Simulation summary

Compound	Space group	System	Method	Surface energy σ [J m-2]
Sc4Ge2O	I4/mmm	(100) surface, 8.3 Å film	DFT (r2SCAN)	1.29
Co1 Pd2	#71	(001) slab, 12.1 Å film	SevenNet-0 (machine-learned potential)	1.41